Simulation summary

PBE gives a Fe2CoCu(1 1 0) slab (Pmmm, #47) (slab thickness = 6.2 Å) a surface energy of 2.00 J/m^2.